Simulation summary

Formula	Symmetry	Theory	Result
ZnSc2S4	Fd-3m, no. 227	r2SCAN with spin-orbit coupling	spin-orbit split-off energy Δ_SO (r2SCAN) 0.089 eV; valence-band-edge spin splitting calculated with r²SCAN 0.000 meV; Rashba parameter at the VBM (r2SCAN) 0.00 eV Å; r2SCAN spin splitting at the conduction band minimum 0.000 meV; CBM Rashba splitting parameter calculated with r²SCAN 0.00 eV Å
ZnInGaTe4	I-4, no. 82	r2SCAN with spin-orbit coupling	spin-orbit split-off energy Δ_SO (r2SCAN) 0.821 eV; valence-band-edge spin splitting calculated with r²SCAN 0.000 meV; Rashba parameter at the VBM (r2SCAN) 0.14 eV Å; r2SCAN spin splitting at the conduction band minimum 9 meV; CBM Rashba splitting parameter calculated with r²SCAN 0.29 eV Å
Sr4SiAs4	I-42m, no. 121	r2SCAN with spin-orbit coupling	spin-orbit split-off energy Δ_SO (r2SCAN) 0.266 eV; valence-band-edge spin splitting calculated with r²SCAN 0.000 meV; Rashba parameter at the VBM (r2SCAN) 0.03 eV Å; r2SCAN spin splitting at the conduction band minimum 1 meV; CBM Rashba splitting parameter calculated with r²SCAN 0.08 eV Å
antiperovskite Rb3AuO	-	r2SCAN with spin-orbit coupling	spin-orbit split-off energy Δ_SO (r2SCAN) 0.004 eV; valence-band-edge spin splitting calculated with r²SCAN 0.000 meV; Rashba parameter at the VBM (r2SCAN) 0.00 eV Å; r2SCAN spin splitting at the conduction band minimum 0.000 meV; CBM Rashba splitting parameter calculated with r²SCAN 0.00 eV Å
MgBeGeSe4	I-4, no. 82	r2SCAN with spin-orbit coupling	spin-orbit split-off energy Δ_SO (r2SCAN) 0.389 eV; valence-band-edge spin splitting calculated with r²SCAN 17 meV; Rashba parameter at the VBM (r2SCAN) 0.29 eV Å; single-axis spin fraction at the valence band edge in r²SCAN 50 %; r2SCAN spin splitting at the conduction band minimum 0.000 meV
Cd6PdO8	Fm-3m, no. 225	r2SCAN with spin-orbit coupling	spin-orbit split-off energy Δ_SO (r2SCAN) 0.068 eV; valence-band-edge spin splitting calculated with r²SCAN 0.000 meV; Rashba parameter at the VBM (r2SCAN) 0.00 eV Å; r2SCAN spin splitting at the conduction band minimum 0.000 meV; CBM Rashba splitting parameter calculated with r²SCAN 0.00 eV Å
cubic BAs	-	r2SCAN with spin-orbit coupling	spin-orbit split-off energy Δ_SO (r2SCAN) 0.213 eV; valence-band-edge spin splitting calculated with r²SCAN 0.000 meV; r2SCAN spin splitting at the conduction band minimum 0.000 meV; r2SCAN VBM valley splitting 0.000 meV
LiZnSb	F-43m, no. 216	r2SCAN with spin-orbit coupling	spin-orbit split-off energy Δ_SO (r2SCAN) 0.662 eV; valence-band-edge spin splitting calculated with r²SCAN 0.000 meV; r2SCAN spin splitting at the conduction band minimum 3 meV; CBM Rashba splitting parameter calculated with r²SCAN 0.39 eV Å; fraction of the CBM spin texture along a single axis (r2SCAN) 50 %